Calculated properties

| Formula | Case | Theory | Remark | Intensity-weighted ⟨ν̃_harm⟩ [cm⁻¹] |
|---|---|---|---|---|
| α-cristobalite SiO2(101) with 4.9 single silanols per nm² | band of the skeletal bend at CH bonded to two C and O (mixed with the rock of CH3 bonded to C; skeletal bend at Hf bonded to two Cl and three O; 2 modes per cell) at the reacting site after the step O-HfCl3* + iPrOH → O-HfCl2(OiPr)* + HCl (earlier: HfCl4 binds at O-H and loses Cl as HCl), 1.6 nm² cell | rev-vdW-DF2 | such values missed their lab check in r2SCAN+rVV10; the product may have lower forms | 443 |